We ran r2SCAN+rVV10 on the reaction O-H* + TiCl4 → O-TiCl3* + HCl on methylated amorphous SiO2 (a model of SiOCH), with 2.8 Si-CH3 and 1.4 OH per nm² (1.45 nm² cell) (remark: this method missed its lab check on barriers; one patch of a glass that a learned potential made; the slab may have a lower form) and found that its transition-state energy relative to the adsorbed state is 0.59 eV and its transition-state energy referenced to the reactants at infinite separation is 0.00 eV.